GdOsB2 (space group Pnma) by r2SCAN => crystallographic density Dx 12.13 g cm⁻³, cohesive energy (E_coh) 6.68 eV per atom, D(EF) 0.40 per eV per atom
Bi4La4SrTe (space group I4/mmm) by r2SCAN => crystallographic density Dx 7.19 g cm⁻³, energy above the convex hull of competing phases 16 meV per atom, cohesive energy (E_coh) 4.33 eV per atom, D(EF) 0.025 per eV per atom
kesterite Cu2GeS4Zn (space group I-4) by r2SCAN => crystallographic density Dx 4.40 g cm⁻³, energy above the convex hull of competing phases -6 meV per atom, cohesive energy (E_coh) 3.67 eV per atom; vs observed: Cu2GeS4Zn (orthorhombic, Pmn21): density = 4.34 g/cm³
HgSn2Sr4 (space group R-3m) by PBE => crystallographic density Dx 4.98 g cm⁻³, energy above the convex hull of competing phases 13 meV per atom, cohesive energy (E_coh) 2.49 eV per atom
F4HgPb (space group I41/amd) by r²SCAN+rVV10 => crystallographic density Dx 8.69 g cm⁻³, energy above the convex hull of competing phases 5 meV per atom, cohesive energy (E_coh) 3.35 eV per atom
hexagonal InMnO3 (space group P63cm) by r²SCAN+U => crystallographic density Dx 6.24 g cm⁻³, energy above the convex hull of competing phases 0 meV per atom
Gd2Co6Ni11 (space group R-3m) by PBE => crystallographic density Dx 9.02 g cm⁻³, energy above the convex hull of competing phases 80 meV per atom, cohesive energy (E_coh) 4.85 eV per atom, D(EF) 1.29 per eV per atom
(S2Cl2)(POCl3) (space group P1) by r²SCAN+D4 => crystallographic density Dx 1.93 g cm⁻³, energy above the convex hull of competing phases 18 meV per atom
AgF6Sb (space group R-3) by r²SCAN+rVV10 => crystallographic density Dx 4.80 g cm⁻³, energy above the convex hull of competing phases 13 meV per atom, cohesive energy (E_coh) 3.65 eV per atom; vs observed: AgF6Sb (KSbF6 type, cubic, Ia-3): density = 4.75 g/cm³ (pycnometry)
RbLu2ScO5 (space group R3m) by r²SCAN+rVV10 => crystallographic density Dx 7.41 g cm⁻³, energy above the convex hull of competing phases 142 meV per atom, cohesive energy (E_coh) 6.54 eV per atom
CoFeSi (space group P63/mmc) by r2SCAN => crystallographic density Dx 7.12 g cm⁻³, energy above the convex hull of competing phases 142 meV per atom, cohesive energy (E_coh) 4.93 eV per atom, D(EF) 0.63 per eV per atom
CrK4Se4Zn (space group Cmme) by PBE => crystallographic density Dx 3.20 g cm⁻³, energy above the convex hull of competing phases 63 meV per atom, cohesive energy (E_coh) 2.83 eV per atom
NaBa2As (space group R-3m) by r2SCAN => crystallographic density Dx 3.12 g cm⁻³, cohesive energy (E_coh) 2.80 eV per atom, D(EF) 0.24 per eV per atom
Bi2NiTi4 (space group I4/mcm), nonmagnetic calculation by r2SCAN => crystallographic density Dx 8.22 g cm⁻³, cohesive energy (E_coh) 4.32 eV per atom, D(EF) 0.96 per eV per atom
CrLi2MoO4 (space group Imma) by r²SCAN+U => crystallographic density Dx 4.93 g cm⁻³, energy above the convex hull of competing phases 17 meV per atom
CoLaNaO6W (space group P21) by r²SCAN+U => crystallographic density Dx 6.86 g cm⁻³, energy above the convex hull of competing phases -10 meV per atom
Al2EuLaO6 (space group Imm2) by r2SCAN => crystallographic density Dx 6.86 g cm⁻³, energy above the convex hull of competing phases 15 meV per atom, cohesive energy (E_coh) 6.47 eV per atom, D(EF) 0.08 per eV per atom
CdGeN2 (space group Pna21) by r2SCAN => crystallographic density Dx 6.74 g cm⁻³, energy above the convex hull of competing phases -7 meV per atom, cohesive energy (E_coh) 3.74 eV per atom
Li4NH (space group I41/a) by r2SCAN => crystallographic density Dx 1.24 g cm⁻³, energy above the convex hull of competing phases -3 meV per atom, cohesive energy (E_coh) 2.70 eV per atom
CoO3U (space group Pnma) by r²SCAN+U => crystallographic density Dx 9.61 g cm⁻³
Cu3KO2 (space group P-3m1) by r2SCAN => crystallographic density Dx 3.98 g cm⁻³, energy above the convex hull of competing phases 42 meV per atom, cohesive energy (E_coh) 3.80 eV per atom
Tl3SiTe3 (space group R-3) by r2SCAN => crystallographic density Dx 6.92 g cm⁻³, energy above the convex hull of competing phases 27 meV per atom, cohesive energy (E_coh) 2.84 eV per atom; vs observed: Tl3SiTe3 (triclinic, P-1): density = 7.37 g/cm³ (X-ray density from lattice parameters)
BOsPaRu2 (space group P4/mmm) by r2SCAN => crystallographic density Dx 14.36 g cm⁻³, energy above the convex hull of competing phases -2 meV per atom, cohesive energy (E_coh) 7.22 eV per atom, D(EF) 0.30 per eV per atom
YNbC2 (space group P63/mmc), no spin by r2SCAN => crystallographic density Dx 6.34 g cm⁻³, cohesive energy (E_coh) 6.94 eV per atom, D(EF) 0.309 per eV per atom
CrLiMn4O6 (space group C2) by r²SCAN+U => crystallographic density Dx 5.07 g cm⁻³, energy above the convex hull of competing phases 39 meV per atom
K2(SO3F)(HSO4)·2H2O (space group Pc) by r²SCAN+rVV10 => crystallographic density Dx 2.19 g cm⁻³, energy above the convex hull of competing phases 49 meV per atom, cohesive energy (E_coh) 4.00 eV per atom
CsMoCl3 (space group C2/c) by r²SCAN+U+rVV10 => crystallographic density Dx 3.74 g cm⁻³
Ge3Mn2Sc3 (space group Cmcm) by PBE => crystallographic density Dx 5.46 g cm⁻³, energy above the convex hull of competing phases 25 meV per atom, cohesive energy (E_coh) 4.52 eV per atom, D(EF) 0.78 per eV per atom
AgCs (space group Pm-3m) by PBE => crystallographic density Dx 4.30 g cm⁻³, cohesive energy (E_coh) 1.56 eV per atom, D(EF) 0.04 per eV per atom
CuNa3Te2 (space group Ibam) by r2SCAN => crystallographic density Dx 3.46 g cm⁻³, cohesive energy (E_coh) 2.73 eV per atom
Be2(CO3)F2 (space group Pba2) by r2SCAN => crystallographic density Dx 2.24 g cm⁻³, energy above the convex hull of competing phases 7 meV per atom, cohesive energy (E_coh) 5.78 eV per atom
CoKO2 (space group C2/c) by r²SCAN+U => crystallographic density Dx 3.24 g cm⁻³; vs observed: CoKO2 (tetragonal, P4/nmm): density = 3.65 g/cm³ (powder, directly measured, not X-ray density)